Computed values

| formula | symmetry | case | functional | remark | result |
|---|---|---|---|---|---|
| CH3CH2NH2 adsorbed on Co/Si-terminated CoSi2(110) | - | - | rev-vdW-DF2 | - | ΔZPVE on adsorption 0.08 eV; net QTAIM charge on the adsorbate 0.10 e; ΔΦ (after minus before adsorption) at one adsorbate per 1.21 nm² -0.86 eV; largest harmonic frequency of the adsorbed species 3393 cm⁻¹ |
| (101) surface of α-cristobalite SiO₂ with 4.9 Q³ silanols/nm² | - | band of the rock of CH3 bonded to N (mixed with the bend of OH bonded to Si; the higher in wavenumber of 2 such; one mode per cell) at the reacting site after the step O-HfCl3* + MeNH2 → O-HfCl2(NHMe)* + HCl (earlier: HfCl4 binds at O-H and loses Cl as HCl), lateral cell size 1.6 nm² | rev-vdW-DF2 | such values missed their lab check in r2SCAN+rVV10; the product may have lower forms | wave number (harmonic) 1090 cm⁻¹ |
| GaN | - | sulfur-lithium pair (S_N–Li_Ga), charge 0, spin 1/2, about Cs symmetry, nucleus: N with 3 Ga at 1.94 to 1.97 Å and 1 Li at 2.23 Å, with the most spin | HSE06 | - | principal component of A(¹⁴N) with the smallest absolute value -8.22 MHz; nitrogen-14 hyperfine interaction tensor eigenvalue with the middle absolute value -8.30 MHz; principal ¹⁴N hyperfine coupling constant of largest magnitude 101 MHz; core-polarization contribution to the ¹⁴N isotropic hyperfine coupling constant -37.0 MHz |
| Al₃Ta | I4/mmm, no. 139 | tI8 D0₂₂, stretched along [100] under uniaxial stress | r²SCAN | - | transverse strain perpendicular to the loading direction and to [010] at 1% tensile strain -0.1 %; transverse strain perpendicular to the loading direction and to [010] at 2.5% tensile strain -0.3 %; transverse strain perpendicular to the loading direction and to [010] at 5% tensile strain -0.5 %; transverse strain perpendicular to the loading direction and to [010] at 7.5% tensile strain -0.6 %; transverse strain perpendicular to the loading direction and to [010] at 10% tensile strain -0.6 %; transverse strain perpendicular to the loading direction and to [010] at 12.5% tensile strain -0.4 % |
| Si | - | tellurium-boron pair (Te_Si–B_Si), charge 0, spin 1/2, about Cs symmetry, nucleus: B with 3 Si at 2.07 Å and 1 Te at 2.40 Å, part of the defect, 4.24 Å from the atom with the most spin | PBEsol on HSE06 geometries | the cell is far too small for this state; sensitive to the k-mesh | isotropic hyperfine parameter a for ¹¹B 2.34 MHz; axial part b of the boron-11 hyperfine tensor (where A∥ = a + 2b) 2.20 MHz; ¹¹B nuclear quadrupole coupling eQV_zz/h 2.27 MHz; net spin within the atom's Voronoi cell 0.041 electrons |
| layered hexagonal (held flat) AlN with P on 2.08% of the anion sites | - | relaxed lattice, Al₄₈PN₄₇ simulation cell | r2SCAN+rVV10 | - | mean atomic charge of Al from Bader analysis 2.52 e; mean atomic charge of N from Bader analysis -2.53 e; mean atomic charge of P from Bader analysis -2.45 e |
| the reaction SiCl* + H* → HCl* + Si* on Si-terminated tetragonal MoSi2(112) precovered with 14.5 O per nm² | - | 1.24 nm² cell | harmonic transition-state theory on r2SCAN+rVV10//rev-vdW-DF2 | the same calculation in rev-vdW-DF2 missed its lab check on clean surfaces' barriers; the surface itself rearranges; the layer rearranges into a higher form than its reference, and a lower one may exist; the layer has a lower arrangement that the search missed; the barrier may be too high, as the path starts above the reactants' lowest state; may include a further rebuilding of the surface | common logarithm of the rate constant of the back reaction in s⁻¹ per site, at 300 °C and unit coverages -4.8 |
| freestanding (101)-oriented tetragonal Hf₀.₅Zr₀.₅O₂ (P42/nmc) thin film with a thickness of 6 cation layers | - | indexed on a 3.6 × 3.6 × 5.2 Å cell, Hf and Zr in alternate planes, 1×2 cell, bare, doped with 2 Y for Hf and 1 O vacancy per 90 Å² cell, dopants in the outermost cation layer at the face with the lower vacuum level before doping | r2SCAN+rVV10 | this method missed its lab check; the doped film is only metastable | segregation energy relative to the middle of the film (negative = favorable) -0.863 eV per Y |